Crystal & Case & Method & Remark & Result \\
\hline
clean tungsten (110) surface & reaction [C4H9S]* + Si2Cl6 → Cl* + [C4H9S]Si(SiCl3)Cl2 at a full inhibitor layer of butanethiol (bound by BuSH → C4H9S* + ½ H2; 6.1 per nm²), less one molecule per cell,, lateral cell area 1.48 nm², under 10 Pa of gas & transition-state theory on optB88-vdW//r2SCAN+rVV10 & not checked against measurements; from a constrained structure, not a true saddle; the reference layer relaxed to a lower form; the top may be a constrained point on the way into the layer; with estimated vibrations & Arrhenius activation energy at 400 °C, relative to the adsorbed state 1.94 eV; log10 of the forward rate constant from the adsorbed state (s⁻¹) at 400 °C -2.3; base-10 logarithm of the reactive sticking coefficient, 400 °C -14.7 \\
amorphous HfO2 film surface with an areal OH density of 6.7/nm² & reaction [C7H8N]* + HfCl4 → Cl* + [C7H8N]HfCl3 at a full inhibitor layer of p-toluidine (bound by toluidine + OH* → C7H8N* + H2O; 4.2 per nm²), lateral cell area 1.19 nm², under 10 Pa of gas & transition-state theory on HSE06-D3(BJ)//r2SCAN+rVV10 & not checked against measurements; an unconfirmed saddle; one patch of a glass that a learned potential made; with estimated vibrations & Arrhenius activation energy at 250 °C, relative to the adsorbed state 1.15 eV; log10 of the forward rate constant from the adsorbed state (s⁻¹) at 250 °C 0.0; log10 of the reverse rate constant in s⁻¹ at 250 °C 2.9; base-10 logarithm of the reactive sticking coefficient, 250 °C -12.8 \\
bare TiN(100) & H2 adsorbed on a full inhibitor layer of acetic acid (bound by AcOH → C2H3O2* + ½ H2; 5.6 per nm²), 1.78 nm² cell & rev-vdW-DF2//r2SCAN+rVV10 & r2SCAN+rVV10 missed its lab check on layers' densities and losses & energy of molecular adsorption, with negative values meaning bound -0.10 eV \\